Calculated properties

Q: What does rSCAN give for PbFe<sub>8</sub>SbAs<sub>2</sub> (I4mm, tetragonal) (remark: doubtful: it includes the strain energy of another functional's geometry)?
A: The ΔE<sub>mix</sub> vs. P4mm Fe<sub>4</sub>SbAs and P4mm Fe<sub>4</sub>PbAs is -21.30 meV atom⁻¹.